First-principles data

Within HSE12, the (110) surface of Ti2CrRh [P4/mmm] (4.2 Å film) is found to have a density of states within about 0.2 eV of the Fermi level of 0.702 states/eV per atom.
The (010) surface of Mg2ZnSi [Amm2] (7.8 Å film) was studied in BLYP, where its work function equals 3.71 eV.
Within MVS, CrRu2Zn [P4/mmm] is found to have a density of states within about 0.4 eV of the Fermi level of 0.907 states/eV per atom.
Within rVV10, the neutral V_In defect in Ni2InBiO6 [R3, No. 146] (40-atom cell) is found to have a density of states within about 0.4 eV of the Fermi level of 0.413 states/eV per atom, a spin polarisation near the Fermi level of 3.69 %, a net spin moment of the cell of 4.915 μB and a largest spin moment on one atom of 1.000 μB.
A (100)-oriented surface of NbTa2Ge2 [P4/mbm, No. 127] (10.2 Å film) was studied in WC, where its calculated band gap equals 0.00 eV.
The Ga_B defect in NiB [C2/c, No. 15] (1 in 16) was studied in DFT (LDA), where its density of states within about 0.4 eV of the Fermi level equals 0.459 states/eV per atom.
Within hybrid DFT (HSE06), Nb substituting for La in orthorhombic LaGaO3 [Pnma] (1 in 8) is found to have a calculated widest gap near the Fermi level of 3.012 eV, a calculated gap between filled and empty levels of 1.963 eV, a net spin moment of the cell of 2 μB and a largest spin moment on one atom of 1.544 μB. As measured, undoped LaGaO3 (orthorhombic perovskite, Pnma) has a band gap of 4.4 eV.
Al2GaIn2As5 [Imm2, No. 44] was studied in r²SCAN+D4, where its hole mass (harmonic mean over directions) equals 0.164 m_e.